Computed values

Task: estimate the r2SCAN on HSE06 geometries result for the Mn_B defect in c-boron nitride (charge -1, spin 5/2, about Td symmetry, nucleus: N with 4 B at 1.56 to 1.59 Å, 3.0 Å from the atom with the most spin, mean of 12 alike) (remark: in a test radical the isotropic part was over 25% off the all-electron value).
Answer: ¹⁴N isotropic hyperfine coupling constant 0.53 MHz and axial part b of the ¹⁴N hyperfine interaction (A∥ = a_iso + 2b) 0.22 MHz

Q: What does DD-PBE0 on HSE06 geometries give for Sc on Al's site next to Si on Al's site in wurtzite AlN [P63mc] (charge 0, spin 1/2, about C1 symmetry, nucleus: N with 4 Al at 1.86 to 1.90 Å, 3.58 Å from the atom with the most spin)?
A: The ¹⁴N isotropic hyperfine coupling constant is 36.0 MHz, the axial part b of the ¹⁴N hyperfine interaction (A∥ = a_iso + 2b) is 2.08 MHz, the quadrupolar coupling constant CQ for nitrogen-14 is -0.15 MHz and the atomic spin population (Voronoi partitioning) is 0.061 electrons.

Task: estimate the DD-PBE0 on HSE06 geometries result for a Fe_Ga-As_N pair in wurtzite gallium nitride [P63mc] (charge -1, spin 2, about C1 symmetry, nucleus: N with 4 Ga at 1.95 to 1.98 Å, 2.69 Å from the atom with the most spin).
Answer: ¹⁴N isotropic hyperfine coupling constant 4.95 MHz, axial part b of the ¹⁴N hyperfine interaction (A∥ = a_iso + 2b) 0.47 MHz, quadrupolar coupling constant CQ for nitrogen-14 -0.17 MHz and atomic spin population (Voronoi partitioning) 0.034 electrons